Bi2Sb4Se4Te5 (space group P1), phosphorus at the antimony position (site 3 of 4), 1 in 8 by rVV10 => computed energy of the lowest unoccupied state relative to the highest occupied state 0.093 eV
MgPd3Cu2 (space group P-3m1), (10-10) surface, 14.7 Å film by DFT-r2SCAN => specific surface energy 1.73 J/m²